Simulation summary

Within r2SCAN meta-GGA, Ca2Pd3AuAl4 in P-4m2 is found to have a density of states within about 0.4 eV of the Fermi level of 0.465 states/eV per atom.